Computed values

CaPt2AlGe (100) (space group #129), 8.2 Å thick film
functional: hybrid DFT (HSE06)
work function φ: 3.90 eV

Nb2CrRu (space group P4/mmm), (110) surface, 8.7 Å film
functional: DFT (PBEsol)
work function φ: 4.59 eV

Mo2VO6 (space group P42/mnm), (001) surface, 16.6 Å film
functional: BEEF-vdW
remark: doubtful: the cell's symmetry or starting geometry may have kept it from a lower structure
work function φ: 4.80 eV

Hf2TiTe6, sheet
functional: rev-vdW-DF2
work function φ: 4.91 eV